DFT results

| Compound | Case | Functional | Remark | Maximum Hirshfeld spin population (α − β) of one N(CH₃)₂ fragment | SMe ligand Hirshfeld spin population |
|---|---|---|---|---|---|
| gaseous Hf(NMe2)3(SMe)⁻ | doublet, anion of: tris(dimethylamido)(methanethiolato)hafnium | ωB97X-D3(BJ) | the ion is at best metastable | 0.11 | 0.14 |